Calculated properties

Task: estimate the PBEsol result for Ir$_{3}$Mg$_{2}$Ge (P6$_{3}$/mmc, no. 194).
Answer: ω$_{ln}$ 7.6 meV, λ$_{L}$ (clean limit) 84 nm, intrinsic coherence length ξ$_{0}$ 15 nm, superconducting gap variation over the Fermi surface 64 % and λ⟨ω²⟩ 170 meV²

Task: estimate the HSE06 result for MgAgAs (F-43m).
Answer: calculated bandgap 0.17 eV

Task: estimate the HSE06 result for CuMgLuAs$_{2}$ (P3m1, no. 156).
Answer: calculated minimum vertical gap between the valence and conduction bands 1.97 eV, D$_{calc}$ 6.79 g/cm^3 and ΔE vs. competing phases 15 meV/atom

Task: estimate the an independent-particle absorption spectrum (r²SCAN+rVV10, shifted to HSE06's gap) result for CsBr2Cl (R3m).
Answer: birefringence at 589 nm 1.066 and calculated offset of the absorption edge above E$_{g}$ 0.27 eV

Task: estimate the anisotropic Eliashberg theory in r²SCAN result for PdYSi$_{3}$ (I4mm, no. 107).
Answer: superconducting transition temperature from anisotropic Eliashberg theory with the r2SCAN functional 7.6 K

Q: What does r²SCAN+rVV10 give for silver bismuth telluride (R$\bar{3}$m, no. 166)?
A: The net magnetization is 0.00 Bohr magnetons per atom.

Task: estimate the PBEsol result for ThRuBi (F-43m).
Answer: resistivity ρ at 300 K 135.2 μΩ cm

Task: estimate the r²SCAN+rVV10 result for PbBa$_{3}$Se$_{4}$ (Pm$\bar{3}$m, no. 221).
Answer: calculated bandgap 1.87 eV